formula  symmetry  theory  result
Zr6Co5Rh  Cmmm  r2SCAN  computed bandgap 0.00 eV
MnSb2H4F16  P-1  r2SCAN+U+rVV10  ΔH_f -2.27 eV/atom
Nb2Te4O13  P-1  r2SCAN  number of electrons in occupied 2p states per O atom 4.9; O 2p-band center vs. VBM (occupied states) -2.80 eV
KAgMgCl4  P21/m  r2SCAN+rVV10  electron effective mass 0.46 m0
CuMnIO6  P42nm  r2SCAN  total magnetic moment per atom 0.00 μB per atom
Fe6OF11  Amm2  r2SCAN+U  effective DOS N_v (T = 300 K) 8.7e+20 cm^-3; splitting between the top valence band and the next same-spin band 0.27 eV; energy spacing ΔE between the α- and β-spin valence-band tops 0.19 eV
SnTeO4  Pnc2  r2SCAN shifted to the HSE06 gap  RI (long-wavelength limit) 2.23; ion-clamped dielectric constant 4.97; n(589 nm) 2.32; long-wavelength birefringence 0.173; birefringence at 589 nm 0.211; Abbe no. 17
WPd3Pt4  I4/mmm  r2SCAN  bulk modulus K 241 GPa
Mn5GeSi2  Amm2  r2SCAN  number of electrons in occupied 3p states per Si atom 3.2; band center ε_3p − E_F of occupied Si states -4.24 eV
PdPtAgIn  F-43m  r2SCAN  N_4d(E_F) of Pd in states/(eV·Pd atom) 0.30; N_5d(E_F) of Pt in states/(eV·Pt atom) 0.33; N_4d(E_F) of Ag in states/(eV·Ag atom) 0.063; N_5s(E_F) of In in states/(eV·In atom) 0.071; N_5p(E_F) of In in states/(eV·In atom) 0.43
ErWO4Br  P-1  r2SCAN  bulk-to-shear modulus ratio 2.25; compressional wave velocity 3.81 km/s; shear wave velocity 2.02 km/s; average sound velocity 2.25 km/s; θ_D 258 K; minimum lattice thermal conductivity 0.65 W m⁻¹ K⁻¹
Sc4CuAuC2  P-6m2  r2SCAN  number of electrons in occupied 3d states per Sc atom 1.8; number of electrons in occupied 3d states per Cu atom 9.7; band center ε_3d − E_F of occupied Cu states -3.22 eV; number of electrons in occupied 5d states per Au atom 9.7; band center ε_5d − E_F of occupied Au states -5.10 eV; number of electrons in occupied 2p states per C atom 3.5
NaHfCl14  P1  r2SCAN+rVV10  effective DOS N_v (T = 300 K) 7.7e+20 cm^-3; splitting between the top valence band and the next same-spin band 0.01 eV; energy spacing ΔE between the α- and β-spin valence-band tops 0.02 eV
Ba3CaOs2O9  P-3m1  r2SCAN  volume per atom 14.1 Å³ per atom
ZrIr4Zn2Ge  P4/mmm  r2SCAN  computed bandgap 0.00 eV
La4AgGa3  P4/mmm  r2SCAN  V_zz(La) 2.75 ×10²¹ V/m²; electric field gradient asymmetry η at the lanthanum nucleus 0.55; modulus of the lanthanum nuclear quadrupole coupling e²Qq/h 13.7 MHz; frequency of the uppermost La NQR line 2.85 MHz; V_zz(Ag) -0.62 ×10²¹ V/m²; electric field gradient asymmetry η at the silver nucleus 0.00